{"compound": "RbTaO2Cl2", "space_group": "P4/mmm", "system": "gap: HSE06, wavelength: 589, thickness: 500", "method": "r2SCAN+rVV10", "theoretical Kane parameter Ep for the transition across the lowest direct bandgap [eV]": 0.00}
{"compound": "Ca2SiO4", "space_group": "Pna21", "method": "r2SCAN", "net magnetic moment μ [μB per atom]": 0.00}
{"compound": "Li5Ti3Ge2B5O20", "space_group": "C2", "method": "r2SCAN", "atomic volume [A^3/atom]": 10.4}
{"compound": "Rb2Na2Li2Te5", "space_group": "Imm2", "method": "r2SCAN", "net magnetic moment μ [μB per atom]": 0.00}
{"compound": "Al2Sn4O7", "space_group": "P-3m1", "method": "r2SCAN", "net magnetic moment μ [μB per atom]": 0.00}
{"compound": "Ni5Be3Si4", "space_group": "R3m", "method": "r2SCAN", "density [g/cc]": 5.53, "E_compound − E_competing phases [meV/atom]": 9, "cohesive energy Ec [eV atom⁻¹]": 4.90, "electronic DOS g(EF) [per eV per atom]": 0.29}
{"compound": "BaYAu2Si2", "space_group": "P-3m1", "method": "phonons alone in PBEsol, at 300 K", "300 K mean free path of conduction electrons [nm]": 3.0}
{"compound": "LaTh2", "space_group": "P-3m1", "method": "r2SCAN", "density [g/cc]": 10.09, "E_compound − E_competing phases [meV/atom]": 29, "cohesive energy Ec [eV atom⁻¹]": 5.24, "electronic DOS g(EF) [per eV per atom]": 1.46}